## TiAl deposited on CdZnTe2 (001)
r2SCAN with HSE06 band edges results
remark: this method failed a lab check: a barrier's change between two contacts on one III–V crystal; this method failed a lab check: a barrier's change between two nitrides or other such compounds on Si or Ge
electron barrier: 0.760 eV
hole barrier: 0.717 eV

## Ni(111) on Ta2O5(100) (B-type pentoxide structure)
r2SCAN+rVV10 results
spacing: 1.67 Å

## interface between Pt3Mg and HfSiO4
r2SCAN results
remark: a learned potential made the glass; this method failed a lab check: effective work function on HfO₂
effective work function: 4.44 eV

## vertical CaI2/MgAl2S4 heterostructure of monolayers
HSE06 with r2SCAN's spin-orbit shift results
theoretical lower sheet's gap: 3.02 eV
theoretical upper sheet's gap: 4.65 eV

## Cmcm YGe3(001) on R-3m RbTmO2(0001)
r2SCAN+rVV10 with HSE06 band edges results
remark: this method failed a lab check: a barrier's change between two metals on one substrate; 4f levels left out
electron barrier: 4.34 eV
hole barrier: 0.774 eV

## Pm-3m ScPd3(100) on Fm-3m ThO2(111), fit 3
r2SCAN+rVV10 results
remark: this method failed a lab check: work of separation
work of separation: 1.23 J/m²

## trigonal ZrS2 (0001)/cubic K2O (110) interface
r2SCAN+rVV10 with HSE06 band edges results
valence offset (film less substrate): -0.646 eV
conduction offset (film less substrate): -2.19 eV

## cubic FeCo (110) with a CrB-type NiB (110) overlayer
r2SCAN+rVV10 results
work of separation: 3.76 J/m²
shortest distance across: 2.24 Å
contact potential: -0.249 eV

## C2/m NbAs2(001) on Fm-3m GeTe(110)
r2SCAN+rVV10 with HSE06 band edges results
remark: this method failed a lab check: a barrier's change between two metals on one substrate
electron barrier: 0.199 eV
hole barrier: 0.0826 eV

## Ga4BiAs3 [P-43m]
r2SCAN results
work of adhesion to MgO(001) by r2SCAN: 0.11 J/m²
wetting ratio with MgO(001) by r2SCAN: 0.11

## β-SiB3 (110)/rhombohedral KLaO2 (0001) interface
r2SCAN+rVV10 with HSE06 band edges results
valence offset (film less substrate): -1.02 eV
conduction offset (film less substrate): -3.96 eV

## trigonal Ge2Sb2Te5 (0001)/fluorite CaF2 (111) interface
r2SCAN+rVV10 with HSE06 band edges results
valence offset (film less substrate): 4.89 eV
conduction offset (film less substrate): -4.27 eV